Simulation summary

tetragonal lanthanum disilicide (I41/amd), ideal stoichiometry
functional: PBEsol + transition-state theory with r²SCAN vibrations
remark: the same calculation in r2SCAN missed its lab check on diffusion in compounds; leaves out a mechanism that could be faster; a lower path may exist
Ea of La net-transport diffusivity (not tracer) at 300 °C, ∥ c: 3.87 eV
base-10 logarithm of the net-transport diffusion coefficient of lanthanum along [001], as distinct from its tracer value, in cm²/s at 100 °C: -53.3
base-10 logarithm of the net-transport diffusion coefficient of lanthanum along [001], as distinct from its tracer value, in cm²/s at 300 °C: -34.9
base-10 logarithm of the net-transport diffusion coefficient of lanthanum along [001], as distinct from its tracer value, in cm²/s at 400 °C: -29.9